{"compound": "a-InGaZnO₄ (cooling rate 3 K/ps)", "system": "O atom (bonded to 1 In, 1 Ga and 2 Zn; to 1 In, 1 Ga and 1 Zn without the defect; 2.59 Å from the defect) at interstitial H (charge -1; as H on metal; nearest metals Zn at 1.8 Å, In at 1.9 Å, Zn at 2.5 Å, In at 3.4 Å and Zn at 3.5 Å)", "method": "r²SCAN", "remark": "such values missed their lab check; a learned potential made the glass; usually not the lowest form at this charge; includes a lasting rearrangement of the glass", "¹⁷O quadrupolar coupling constant C_Q [MHz]": 4.18, "asymmetry parameter η of the electric field gradient tensor": 0.71}